First-principles data

Compound & System & Theory & Remark & Result \\
\hline
a-SiO2 with a surface OH coverage of 4.1 per nm² & reaction O-H* + Ru(tmm)(CO)3 → O-Ru(CO)3(tmm·H)* (Ru(tmm)(CO)3 = tricarbonyl(trimethylenemethane)ruthenium) at a full inhibitor layer of pivalic acid (bound by tBuCOOH + OH* → C5H9O2* + H2O; 2.8 per nm²), less one molecule per cell,, 1.45 nm² periodic slab, gas held at 10 Pa & transition-state theory on HSE06-D3(BJ)//r2SCAN+rVV10 & not checked against measurements; an unconfirmed saddle; one patch of a glass that a learned potential made; the product can fall back, so it assumes a further step that takes 1 s; the slab has a lower form; with estimated vibrations & common logarithm of the net per-site reaction rate in s⁻¹ at 150 °C, competition from other reactions ignored -12.1; common logarithm of the net per-site reaction rate in s⁻¹ at 250 °C, competition from other reactions ignored -11.2; common logarithm of the net per-site reaction rate in s⁻¹ at 350 °C, competition from other reactions ignored -11.7 \\
NH2/NH-terminated amorphous Si3N4 (4.3 NH2/nm², 4.3 NH/nm²) & reaction [C5H7O2]* + Mo(NtBu)2(NMe2)2 → NMe2* + [C5H7O2]Mo(NtBu)2(NMe2) (Mo(NtBu)2(NMe2)2 = bis(tert-butylimido)bis(dimethylamido)molybdenum) at a full inhibitor layer of acetylacetone (enol) (bound by Hacac + NH2* → C5H7O2* + NH3; 3.4 per nm²), 1.16 nm² periodic slab, gas held at 10 Pa & transition-state theory on r2SCAN+rVV10 & not checked against measurements; crowded by its periodic images; from a constrained structure, not a true saddle; its edge-sharing tetrahedra may be unusually reactive; one patch of a glass that a learned potential made; the final products' energy is unknown; the slab has a lower form; with estimated vibrations & common logarithm of the net per-site reaction rate in s⁻¹ at 150 °C, competition from other reactions ignored -62.0; common logarithm of the net per-site reaction rate in s⁻¹ at 250 °C, competition from other reactions ignored -51.2; common logarithm of the net per-site reaction rate in s⁻¹ at 350 °C, competition from other reactions ignored -43.8 \\
amorphous Al2O3 with 7.2 OH per nm² & reaction [C2H5O]* + Mo(PhEt)2 → [C2H5O]Mo(PhEt)* + PhEt (Mo(PhEt)2 = bis(ethylbenzene)molybdenum) at a full inhibitor layer of ethanol (bound by EtOH + OH* → C2H5O* + H2O; 5.4 per nm²), 1.11 nm² cell, gas at 10 Pa & transition-state theory on optB88-vdW//r2SCAN+rVV10 & not checked against measurements; an unconfirmed saddle; crowded by its periodic images; one patch of a glass that a learned potential made; the separated products may be too high; the slab has a lower form; with estimated vibrations & common logarithm of the net per-site reaction rate in s⁻¹ at 150 °C, competition from other reactions ignored -23.7; common logarithm of the net per-site reaction rate in s⁻¹ at 250 °C, competition from other reactions ignored -19.6; common logarithm of the net per-site reaction rate in s⁻¹ at 350 °C, competition from other reactions ignored -16.9 \\
bare W(110) surface & reaction Mo(PhEt)2 → C16H19Mo* + H* (by C-H scission; Mo(PhEt)2 = bis(ethylbenzene)molybdenum) at a full inhibitor layer of butanethiol (bound by BuSH → C4H9* + S* + ½ H2; 2.7 per nm²), 1.48 nm² periodic slab, gas held at 10 Pa & transition-state theory on optB88-vdW//r2SCAN+rVV10 & not checked against measurements; a structure isn't fully relaxed; an unconfirmed saddle; assumes that the H is carried off; the inhibitors move aside, over an unknown barrier; with estimated vibrations & common logarithm of the net per-site reaction rate in s⁻¹ at 150 °C, competition from other reactions ignored -1.8; common logarithm of the net per-site reaction rate in s⁻¹ at 250 °C, competition from other reactions ignored -2.1; common logarithm of the net per-site reaction rate in s⁻¹ at 350 °C, competition from other reactions ignored -2.2 \\
bare Mo(110) surface & reaction [C6H17N2Si]* + MoO2(acac)2 → acac* + [C6H17N2Si]MoO2(acac)* (MoO2(acac)2 = bis(acetylacetonato)dioxomolybdenum) at a full inhibitor layer of bis(dimethylamino)dimethylsilane (bound by SiMe2(NMe2)2 → SiC6H17N2* + ½ H2; 2.0 per nm²), 1.54 nm² periodic slab, gas held at 10 Pa & transition-state theory on optB88-vdW//r2SCAN+rVV10 & not checked against measurements; from a constrained structure, not a true saddle; the adsorbed precursor is ionized, so this holds only at about one per cell; the final products' energy is unknown; with estimated vibrations & common logarithm of the net per-site reaction rate in s⁻¹ at 150 °C, competition from other reactions ignored -35.9; common logarithm of the net per-site reaction rate in s⁻¹ at 250 °C, competition from other reactions ignored -29.5; common logarithm of the net per-site reaction rate in s⁻¹ at 350 °C, competition from other reactions ignored -25.6 \\
bare Ru(0001) & reaction Hf(OtBu)4 → C16H35HfO4* + H* (by C-H scission; Hf(OtBu)4 = tetrakis(tert-butoxo)hafnium) at a full inhibitor layer of butanal (bound by butanal → C4H7O* + ½ H2; 3.8 per nm²), 1.57 nm² cell, gas at 10 Pa & transition-state theory on optB88-vdW//r2SCAN+rVV10 & not checked against measurements; assumes that the H is carried off; the inhibitors move aside, over an unknown barrier; with estimated vibrations & common logarithm of the net per-site reaction rate in s⁻¹ at 150 °C, competition from other reactions ignored -9.1; common logarithm of the net per-site reaction rate in s⁻¹ at 250 °C, competition from other reactions ignored -8.4; common logarithm of the net per-site reaction rate in s⁻¹ at 350 °C, competition from other reactions ignored -8.0 \\
a-WO3 surface (4.1 OH nm⁻²) representing the native oxide of tungsten & reaction O-H* + Mo(C6H6)2 → O-Mo(C6H6)(C6H6·H)*, 1.46 nm² periodic slab, gas held at 10 Pa & transition-state theory on rev-vdW-DF2//r2SCAN+rVV10 & this method missed its lab check on sticking probabilities; a lower path may exist; a spin crossing wasn't calculated; a structure isn't fully relaxed; an electron probably moves on adsorption; may be too low, as electrons probably enter the slab's coarsely sampled conduction band; one patch of a glass that a learned potential made; the adsorbed molecule is an ion; the path was followed in a higher electronic state; the product can fall back, so it assumes a further step that takes 1 s; with estimated vibrations & common logarithm of the net per-site reaction rate in s⁻¹ at 150 °C, competition from other reactions ignored -4.4; common logarithm of the net per-site reaction rate in s⁻¹ at 250 °C, competition from other reactions ignored -5.4; common logarithm of the net per-site reaction rate in s⁻¹ at 350 °C, competition from other reactions ignored -6.6; common logarithm of the net per-site reaction rate in s⁻¹ at 450 °C, competition from other reactions ignored -7.5 \\
amorphous HfO2 with 6.7 OH per nm² & reaction WF6 → WF5* + F*, 1.19 nm² cell, gas at 10 Pa & transition-state theory on rev-vdW-DF2//r2SCAN+rVV10 & this method missed its lab check on sticking probabilities; a higher saddle may lie on the way; includes a rearrangement of the surface; one patch of a glass that a learned potential made; other bonds change too; the product can fall back, so it assumes a further step that takes 1 s & common logarithm of the net per-site reaction rate in s⁻¹ at 150 °C, competition from other reactions ignored -2.1; common logarithm of the net per-site reaction rate in s⁻¹ at 250 °C, competition from other reactions ignored -1.6; common logarithm of the net per-site reaction rate in s⁻¹ at 350 °C, competition from other reactions ignored -1.2; common logarithm of the net per-site reaction rate in s⁻¹ at 450 °C, competition from other reactions ignored -1.7 \\
pristine TiN(100) & reaction RuO4 → RuO3* + O* at a full inhibitor layer of benzotriazole (bound by benzotriazole → C6H4N3* + ½ H2; 5.0 per nm²), less one molecule per cell,, 1.78 nm² periodic slab, gas held at 10 Pa & transition-state theory on r2SCAN+rVV10 & not checked against measurements; from a constrained structure, not a true saddle; the adsorbed precursor is ionized, so this holds only at about one per cell; the rate leaves out the wait in a deeper state, so may be far too fast; the top may be a constrained point on the way into the layer; with estimated vibrations & common logarithm of the net per-site reaction rate in s⁻¹ at 150 °C, competition from other reactions ignored -2.6; common logarithm of the net per-site reaction rate in s⁻¹ at 250 °C, competition from other reactions ignored -2.0; common logarithm of the net per-site reaction rate in s⁻¹ at 350 °C, competition from other reactions ignored -1.6 \\
bare Cu(111) surface & reaction Ru(EtCp)2 → C14H17Ru* + H* (by C-H scission; Ru(EtCp)2 = bis(ethylcyclopentadienyl)ruthenium) at a full inhibitor layer of 1,3-dimethylimidazol-2-ylidene (bound by IMe → C5H7N2* + ½ H2; 3.4 per nm²), less one molecule per cell,, 1.48 nm² periodic slab, gas held at 10 Pa & transition-state theory on optB88-vdW//r2SCAN+rVV10 & not checked against measurements; an unconfirmed saddle; assumes that the H is carried off; with estimated vibrations & common logarithm of the net per-site reaction rate in s⁻¹ at 150 °C, competition from other reactions ignored -9.4; common logarithm of the net per-site reaction rate in s⁻¹ at 250 °C, competition from other reactions ignored -7.7; common logarithm of the net per-site reaction rate in s⁻¹ at 350 °C, competition from other reactions ignored -6.5 \\
bare Co(0001) surface & reaction Ru(tmm)(CO)3 → Ru(tmm)(CO)2* + CO* (Ru(tmm)(CO)3 = tricarbonyl(trimethylenemethane)ruthenium) at a full inhibitor layer of acetic acid (bound by AcOH → C2H3O2* + ½ H2; 6.8 per nm²), less one molecule per cell,, 1.47 nm² periodic slab, gas held at 10 Pa & transition-state theory on rev-vdW-DF2//r2SCAN+rVV10 & not checked against measurements; a spectator ligand has slipped on or left its metal; from a constrained structure, not a true saddle; other bonds change too; the inhibitors move aside, over an unknown barrier; the product can fall back, so it assumes a further step that takes 1 s; the top may be a constrained point on the way into the layer; with estimated vibrations & common logarithm of the net per-site reaction rate in s⁻¹ at 150 °C, competition from other reactions ignored -24.4; common logarithm of the net per-site reaction rate in s⁻¹ at 250 °C, competition from other reactions ignored -22.7; common logarithm of the net per-site reaction rate in s⁻¹ at 350 °C, competition from other reactions ignored -21.5 \\